Simulation summary

At the DFT-r2SCAN level, Zn4AuNi5 in P4/mmm shows an electric field gradient (EFG) Vzz at gold nuclei of 2.26 ×10²¹ V/m², an asymmetry parameter of the electric field gradient at Au of 0.00, a size of the Au NMR quadrupolar coupling CQ of 29.9 MHz and a highest NQR transition frequency for Au of 15.0 MHz.

At the DFT-r2SCAN level, Pt4Ni4W in I4/mmm shows an electric field gradient (EFG) Vzz at nickel nuclei of -1.75 ×10²¹ V/m², a size of the Ni NMR quadrupolar coupling CQ of 6.85 MHz and a highest NQR transition frequency for Ni of 3.80 MHz.

At the DFT-r2SCAN level, Zn(IO3)2 (zinc iodate) in P2_1 shows a u_rms(Zn) along a at 298 K of 0.093 Å, an rms vibrational amplitude of Zn in the b direction at 298 K of 0.123 Å, an rms displacement of Zn along c at 298 K of 0.092 Å, a u_rms(I) along a at 298 K of 0.091 Å, an rms vibrational amplitude of I in the b direction at 298 K of 0.094 Å and an rms displacement of I along c at 298 K of 0.089 Å.

At the DFT-r2SCAN level, the 189Os Mössbauer spectrum of Fr5OsO6 in C2/m shows a nuclear quadrupole coupling constant of osmium of 10.08 mm/s, an electric field gradient (EFG) Vzz at osmium nuclei of 14.2 ×10²¹ V/m² and an asymmetry parameter of the electric field gradient at Os of 0.50.